First-principles data

When Ag substitution for Si at the (110) TB in MnP-type NiSi (1 solute atom per 0.68 nm²) is calculated with r2SCAN (remark: not checked against measurements; the fracture surfaces are metastable), the Δ(2γ_int) per solute atom in the Rice-Wang model, solute in the as-cleaved position (negative = embrittling) is -0.39 eV, the work of separation with solute minus that without, per area (solute not moved to another surface site after cleavage) is -0.09 J m-2 and the FS segregation energy of the solute from a substitutional site in bulk NiSi, solute remaining at the site exposed by cleavage (negative = bound) is -0.91 eV.
We ran PBEsol on the Pt_6 cluster on Ru(0001) with a 1/4 ML (2×2) O overlayer in hcp hollow sites (lowest-energy geometry found, no chemical reaction with the support) (remark: the same calculation in r2SCAN+rVV10 missed its lab check; a larger cell may hold a lower, longer shape; rests on an intact structure that is metastable against reacting with the surface; the program warned about an electronic state) and found that its Eb/n relative to isolated gas-phase atoms (positive = bound) is 5.63 eV.
When the gas-phase ion-pair formation e⁻ + Mo(iPrCp)H2 → MoH2⁺ (rearranged) + iPrCp⁻ + e⁻ is calculated with B2GP-PLYP-D3(BJ)//ωB97X-D3(BJ) (remark: not checked against measurements), the 0 K thermochemical threshold energy is 8.87 eV.
When Ta_3 cluster on the clean AlN(10-10) surface (lowest-energy 3D or upright configuration) is calculated with r2SCAN+rVV10, the shortest Ta-Ta distance in the cluster is 2.42 angstrom, the nearest-neighbor distance to a surface N atom is 2.11 angstrom, the overall charge state of the cluster from Bader charge analysis is 0.52 e, the μ_spin(cluster), Hirshfeld is 0.4 Bohr magnetons and the binding energy of the cluster to the surface, relative to the free cluster in the same frozen geometry (positive if bound) is 7.03 eV.
We ran ωB97M(2)//PBE0-D3(BJ) on the gas-phase reaction GaBr3(py) → GaBr3 + pyridine (py: pyridine) (remark: this method missed its lab check) and found that its bond strength as the dissociation enthalpy at T = 298 K is 140.2 kJ mol⁻¹.
When triisobutylaluminium adsorbed on amorphous SiO2 with 4.1 OH/nm² (1.45 nm² slab cell, gas phase at 10 Pa) is calculated with transition-state theory on ωB97M-V//r2SCAN+rVV10 (remark: not checked against measurements; one patch of a glass that a learned potential made; the slab has a lower form), the log10 of the equilibrium site occupancy (fraction of sites) by the intact molecule at 250 °C, neglecting reactions is -1.6.
When the band of the rock of SiH3 bonded to Ge (2 modes per cell) at the reacting site before the step SiH3* → SiH* + H2(g) (at two bonded surface atoms (Ge-SiH3 and Ge-H)) on Si(110) covered with hydrogen except at the reacting site (computational cell 1.3 nm² in area) is calculated with r2SCAN+rVV10 (remark: not checked against measurements; this method's intensities are noisy on Si and Ge, and weak ones by twofold or more), the IR intensity per cell with the field normal to the surface is 2.2 km/mol.
When an isolated pair of neutral Ni and In atoms (lowest electronic state found, classical scattering by the repulsive part of the potential, by centre-of-mass energy) is calculated with scalar-relativistic ωB97M-V (remark: not checked against measurements), the σMT(E = 100 eV) is 4.35 Å², the σMT(E = 300 eV) is 2.74 Å², the σMT(E = 1000 eV) is 1.47 Å² and the σMT(E = 3000 eV) is 0.792 Å².
When the reaction O-H* + HfCl4 → O-HfCl3* + HCl at a full inhibitor layer of butylamine (bound by BuNH2 + OH* → C4H10N* + H2O; 4.2 per nm²) on amorphous HfO2 with 6.7 OH/nm² (1.19 nm² of surface per supercell) is calculated with optB88-vdW//r2SCAN+rVV10 (remark: not checked against measurements; one patch of a glass that a learned potential made), the reaction energy from the separated reactants to the separated products is -0.37 eV.
When a surface Co atom (bonded to 9 Co, and to 2 C and Mo of the adsorbate; 0.1 Å above the adsorbate-free surface's top heavy atom) beside reacted Mo(CO)6 (split into C5MoO5 (on Co) and CO (on Co)) on bare Co(0001) (coverage 1.19 per nm²) is calculated with r2SCAN ΔSCF on r2SCAN+rVV10 geometries (remark: its lab check passed, but had no case like this; its calibration, in a metal, may not carry over; other products may be lower; about the mean of a spin-split line), the Co 2p3/2 binding energy (referenced to the Fermi level, calibrated to one measured line) is 778.32 eV.
When an O atom (bonded to 1 In, 2 Ga and 1 Zn at 1.81 to 2.32 Å) in amorphous In-Ga-Zn oxide (In:Ga:Zn = 1:3:6) (defect-free, quenched sample 2) is calculated with LAK on r2SCAN geometries (remark: such values missed their lab check; a learned potential made the glass), the electric quadrupole coupling constant C_Q of the O-17 nucleus is -4.03 MHz.
We ran RPA@PBEsol on r2SCAN+rVV10 geometries on a bilayer of H-MoSTe (S-Mo-Te from the bottom) on WSe2 midway between AbA BaB and AbA CbC stacking (bottom-up stacking notation, uppercase anions, strained into a commensurate 1×1 cell) (remark: not checked against measurements; sensitive to the layer spacing, which this method didn't relax) and found that its ΔE relative to AbA BaB stacking is 16.57 meV per unit cell.
When the reaction Al(CH3)2F* → Al(CH3)F* + CH3* on Al-terminated RuAl(100) is calculated with r2SCAN+rVV10//rev-vdW-DF2 (remark: this method puts whole depositions too far uphill), the reaction energy with each species adsorbed separately is 0.73 eV.
We ran r2SCAN+rVV10 on a C atom (bonded to H and 2 C; one of 4 alike) of intact adsorbed MgCp2 on adsorbate-free Ir (111) facet (adsorption density 0.98 nm⁻²) (remark: partly dissociated, with a bond stretched by over 18%) and found that its C-H bond distance is 1.08 angstrom, its lower end of the C–C bond-length range is 1.37 angstrom, its longest C-C bond distance is 1.47 angstrom and its vertical distance above the highest heavy atom of the adsorbate-free surface is 3.0 angstrom.
We ran HSE06 on r2SCAN+rVV10 geometries on a free-standing (001) slab of monoclinic (P21/c) ZrO2 with 6 cation layers (with 1 adsorbed HF per face in a 27 Å² surface unit cell) (remark: not checked against measurements; sensitive to the arrangement of H; the k-mesh can miss a band edge) and found that its mean electron affinity χ of the two faces, referenced to the bulk conduction band minimum is 3.33 eV.
We ran G₀W₀@r2SCAN + r2SCAN relaxation energies on copper substituting for silicon (CuSi) in ordered Ge0.25Si0.75 in P-4m2 (ordered alloy, Wyckoff position 2g with 2 Si and 2 Ge neighbors at an average distance of 2.38 Å) (remark: less sure for a partly filled d or f shell; a charge may not be stable; not converged with the cell's size; not checked against measurements) and found that its (2-/-) CTL above the VBM is 0.92 eV.